{"compound": "Ni9Hf2Y", "space_group": "C2/m, #12", "system": "neutral hafnium antisite on the nickel site (HfNi) (site 3 of 3), supercell of 36 atoms", "method": "DFT (r2SCAN)", "density of states within about 0.4 eV of the Fermi level [states/eV per atom]": 0.791}
{"compound": "ordered TaW0.5Mo0.5S4", "space_group": "P3m1, #156", "system": "yttrium on the tantalum site (YTa) (site 1 of 2), 1-in-6 replacement", "method": "r²SCAN+rVV10", "density of states within about 0.4 eV of the Fermi level [states/eV per atom]": 0.276}
{"compound": "Sc3Y3AsS5", "space_group": "Cm, #8", "method": "DFT (PBEsol)", "density of states within about 0.4 eV of the Fermi level [states/eV per atom]": 0.449, "shear modulus (Hill average) [GPa]": 53.85, "Young's modulus (Hill average) [GPa]": 137.0, "highest zone-centre vibration of the computed cell [cm⁻¹]": 325.8, "energy of mixing from Sc6AsS5 and Y6AsS5 in the C2/m structure [meV/atom]": 21.53, "Poisson's ratio (Hill average)": 0.272}
{"compound": "Al4YMg", "space_group": "P-3m1, #164", "method": "r²SCAN+SOC", "density of states within about 0.4 eV of the Fermi level [states/eV per atom]": 0.424}
{"compound": "CoTa", "space_group": "P6_3/mmc, #194", "system": "neutral tantalum antisite on the cobalt site (TaCo), supercell of 36 atoms", "method": "hybrid DFT (HSE06)", "density of states within about 0.4 eV of the Fermi level [states/eV per atom]": 0.731}
{"compound": "In3CuNi", "space_group": "P3m1, #156", "method": "r²SCAN+SOC", "density of states within about 0.4 eV of the Fermi level [states/eV per atom]": 0.244}
{"compound": "BiCa2Sb", "space_group": "R3m, #160", "method": "vdW-DF3-opt2", "density of states within about 0.4 eV of the Fermi level [states/eV per atom]": 0.236}
{"compound": "BiSc4Sb2", "space_group": "I-42d, #122", "system": "neutral bismuth vacancy (VBi), supercell of 28 atoms", "method": "DFT (PBEsol)", "density of states within about 0.4 eV of the Fermi level [states/eV per atom]": 1.079}
{"compound": "Ti5Al2C2N", "space_group": "R-3m", "system": "Hf substituting for Ti (next to 3 C), 1 in 20", "method": "vdW-DF-cx", "density of states within about 0.4 eV of the Fermi level [states/eV per atom]": 0.389}
{"compound": "Ni2BaGe", "space_group": "P6_3/mmc, #194", "system": "tin on the germanium site (SnGe), 1-in-8 replacement", "method": "hybrid DFT (HSE06)", "density of states within about 0.4 eV of the Fermi level [states/eV per atom]": 0.516}
{"compound": "HfZr2Ti3N6", "space_group": "P2/m", "method": "DFT (PBEsol)", "density of states within about 0.4 eV of the Fermi level [states/eV per atom]": 0.414}
{"compound": "CoSc6Te2", "space_group": "P-62m, #189", "system": "neutral cobalt interstitial (Co_{i}), supercell of 27 atoms", "method": "DFT-LDA", "density of states within about 0.4 eV of the Fermi level [states/eV per atom]": 0.918}
{"compound": "Sc3Pd2Al3Si", "space_group": "P31m", "system": "Ag substituting for Pd, 1 in 12", "method": "hybrid DFT (HSE06)", "density of states within about 0.4 eV of the Fermi level [states/eV per atom]": 0.343}
{"compound": "Pd3Pt4Ir", "space_group": "C2/m, #12", "system": "neutral palladium vacancy (VPd) (next to 4 Pd and 8 Pt), supercell of 32 atoms", "method": "optB88-vdW", "density of states within about 0.4 eV of the Fermi level [states/eV per atom]": 1.438}
{"compound": "Ca8As5S", "space_group": "I-4, #82", "system": "neutral calcium vacancy (VCa) (site 1 of 2), supercell of 28 atoms", "method": "DFT (r2SCAN)", "density of states within about 0.4 eV of the Fermi level [states/eV per atom]": 0.011}
{"compound": "MoTa3Si2C6", "space_group": "P3m1, #156", "method": "r²SCAN+rVV10", "density of states within about 0.4 eV of the Fermi level [states/eV per atom]": 0.364}
{"compound": "Ti2Sn", "space_group": "P63/mmc", "system": "Lu substituting for Ti (11-fold site), 8.33% Lu", "method": "hybrid DFT (HSE06)", "remark": "doubtful: the average over energy may be far from the value at the Fermi level itself, and can even change the other way", "density of states within about 0.4 eV of the Fermi level [states/eV per atom]": 0.512}
{"compound": "In5PdSc", "space_group": "P4/mmm, #123", "system": "zirconium on the scandium site (ZrSc), 1-in-4 replacement", "method": "DFT (r2SCAN)", "density of states within about 0.4 eV of the Fermi level [states/eV per atom]": 0.383}
{"compound": "Fe3Ti2Ge2", "space_group": "R3m, #160", "system": "neutral germanium interstitial (Ge_{i}), supercell of 28 atoms", "method": "DFT (r2SCAN)", "density of states within about 0.4 eV of the Fermi level [states/eV per atom]": 0.482, "spin polarisation near the Fermi level [%]": -26.11, "net spin moment of the cell [μB]": 3.58, "largest spin moment on one atom [μB]": 1.185}
{"compound": "Zr3RhCu2Al3", "space_group": "P-62m", "method": "r²SCAN+rVV10", "remark": "doubtful: the average over energy may be far from the value at the Fermi level itself, and can even change the other way", "density of states within about 0.4 eV of the Fermi level [states/eV per atom]": 0.682}
{"compound": "PbSn3Ni8Yb4", "space_group": "P4/mmm, #123", "method": "DFT (PBEsol)", "remark": "doubtful: the average over energy may be far from the value at the Fermi level itself, and can even change the other way", "density of states within about 0.4 eV of the Fermi level [states/eV per atom]": 3.640}
{"compound": "SrZn2", "space_group": "P6/mmm", "system": "Ga substituting for Zn, 1 in 24", "method": "r²SCAN+rVV10", "density of states within about 0.4 eV of the Fermi level [states/eV per atom]": 0.653}
{"compound": "In3ZnBa", "space_group": "I4mm, #107", "system": "neutral barium vacancy (VBa), supercell of 25 atoms", "method": "hybrid DFT (HSE06)", "density of states within about 0.4 eV of the Fermi level [states/eV per atom]": 0.365}
{"compound": "Al4Cu4WTa3", "space_group": "Cm, #8", "system": "zirconium on the tantalum site (ZrTa) (next to 5 Al, 7 Cu, 3 Ta and 1 W), doped with 16.7% zirconium", "method": "AM05", "remark": "doubtful: the average over energy may be far from the value at the Fermi level itself, and can even change the other way", "density of states within about 0.4 eV of the Fermi level [states/eV per atom]": 0.532}